Calculated properties

NiAuIn(010) slab [#74], no spin | DFT-r2SCAN | E_surf: 1.19 J m⁻²
Ag2ZnSnSeS3(111) slab [#8] | DFT-r2SCAN | E_surf: 0.44 J m⁻²